DFT results

formula & space group & theory & D(E) averaged from about 0.2 eV below to about 0.2 eV above E$_{F}$ [states/eV per atom] & spin polarisation near the Fermi level [%] & Voigt–Reuss–Hill shear modulus [GPa] & VRH Young's modulus [GPa] & elastic tensor component C$_{11}$ [GPa] & elastic tensor component C$_{12}$ [GPa] \\
\hline
Ba$_{2}$FeAuN & P4/mmm & HSE06 hybrid DFT & 0.409 & -25.21 & 26.95 & 68.76 & 87.45 & 26.35 \\